Simulation summary

Calculations on diffusion of the interstitial O along the Σ5 (210)[001] symmetric tilt grain boundary in L12 Al3Sc with RPBE (remark: not checked against measurements) yield a segregation energy from the same defect in bulk Al3Sc (negative if bound) of -0.66 eV.